First-principles data

compound  space group  system  theory  remark  result
amorphous InGaZnO4 surface carrying 6.9 × 10¹⁴ OH/cm²  -  band of the O-H stretch of OH bonded to Ga (one mode per cell) at the reacting site before the step O-H* + HfCl4 → O-HfCl3* + HCl, cell area 1.2 nm²  PBEsol  not checked against measurements; one small patch, and a learned potential made the glass; rough, from few k-points  infrared intensity (per cell, summed over both in-plane directions) 14 km/mol
non-crystalline SiO2 carrying 4.1 OH per nm² of surface  -  I atom (in a molecule with no bond to the surface; bonded to Si; one of 4 alike) of intact adsorbed SiI4, surface coverage 0.69 nm⁻²  r2SCAN ΔSCF on r2SCAN+rVV10 geometries  its lab check passed, but had no case like this; one small patch, and a learned potential made the glass; the surface is metastable, as it has a lower form  core-level I 3d5/2 binding energy (from the vacuum level of the adsorbate-free surface, calibrated to one measured line) 625.85 eV
amorphous InGaO_x (In/Ga = 2/1)  -  O atom (bonded to 3 In and 1 Ga; 2.75 Å from the defect) at interstitial H (charge -1; as H on metal; nearest metals In at 2.0 Å, In at 2.0 Å, Ga at 3.0 Å, Ga at 3.2 Å and In at 3.5 Å)  r²SCAN  not checked against measurements; a learned potential made the glass; usually not the lowest form at this charge; includes a lasting rearrangement of the glass; without the cell's charged background, about 0.2 eV higher per unit of positive charge; with the core hole its sign may differ  initial-state O 1s binding-energy shift (relative to its element's mean in the defect-free film) -0.23 eV; initial-state O 1s binding-energy shift (relative to the same atom without the defect) -0.12 eV
reaction SiH3CH3* → CH3* + SiH3* on Si-terminated TaSi2(10-12) precovered with 7.9 CH3 per nm²  -  surface cell area 1.53 nm²  r2SCAN+rVV10//rev-vdW-DF2  the same calculation in rev-vdW-DF2 missed its lab check on clean surfaces' barriers; the surface itself rearranges; the layer rearranges into a higher form than its reference, and a lower one may exist; the layer has a lower arrangement that the search missed; the barrier may be too high, as the path starts above the reactants' lowest state; counts from the reactant's rearranged layer; the top may be too high, as its layer is in a higher form than the reactant's; further bonds break past the saddle  reverse activation barrier from the separately adsorbed products 2.17 eV
wurtzite GaN  P63mc, hexagonal  As_{N}-B_{Ga} complex, charge +1, spin 1/2, about Cs symmetry, nucleus: As with 1 B at 2.22 Å and 3 Ga at 2.30 to 2.31 Å, part of the defect and with the most spin  DD-PBE0 on HSE06 geometries  the isotropic part lacks core polarization  isotropic ⁷⁵As hyperfine coupling a 107 MHz; axial ⁷⁵As hyperfine coupling b (A∥ = a + 2b) 161 MHz
bare monoclinic ZrO2(001)  -  ordered monolayer of the carboxylic acid C11H5F17O2 (R-COOH → RCOO* + H*, R = 1H,1H,2H,2H-perfluorodecyl, H* on a surface anion), 3.73 molecules per nm², 1 per cell  r2SCAN+rVV10 on rev-vdW-DF2 geometries  not checked against measurements; the surface may rebuild to a lower form; includes a rearrangement of the surface  reaction energy per molecule (from the uncoated surface and the gas, negative if favourable) -3.33 eV
slab model of the orthorhombic Pca21 HfO2 (101) surface (free-standing, 4 cation layers)  -  P ∥ c, 3 H2O(ads) per face and 1 H⁺ transferred (+ face → − face) per 36 Å² cell  r2SCAN+rVV10  not checked against measurements; the bare film is only metastable  energy change from the bare film (per cell, taking up H2O, negative if favorable) -10.424 eV
RhSi  Pnma, orthorhombic  free-standing [100] nanowire (d = 0.94 nm), Rh14Si14 per period, 28 atoms in total  PBEsol + non-self-consistent spin-orbit coupling on rescaled r2SCAN geometries  partly reconstructed from the ideal cut  density of states at the Fermi level 0.433 states/(eV atom)